First-principles data

We ran DD-PBE0 on HSE06 geometries on As on Ga's site in beta-Ga2O3 (space group C2/m) (charge +1, spin 1/2, on the Ga site with 4 O at a mean 1.84 Å, about Cs symmetry, nucleus: Ga with 6 O at 1.92 to 2.11 Å, 3.54 Å from the atom with the most spin, mean of 2 alike) (remark: this charge is never the stable one; the isotropic part lacks core polarization) and found that its isotropic hf interaction constant a of ⁶⁹Ga is 50.5 MHz and its axial hyperfine coupling constant b of ⁶⁹Ga (with A∥ = a + 2b) is 2.19 MHz.
We ran HSE06 on a substitutional Ca impurity at the Ga site paired with a substitutional Sc impurity at the Ga site in GaN (charge 0, spin 1/2, about C1 symmetry, nucleus: Ga with 4 N at 1.93 to 1.95 Å, 3.36 Å from the atom with the most spin) (remark: the isotropic part lacks core polarization) and found that its isotropic hf interaction constant a of ⁶⁹Ga is -10.7 MHz and its axial hyperfine coupling constant b of ⁶⁹Ga (with A∥ = a + 2b) is 0.54 MHz.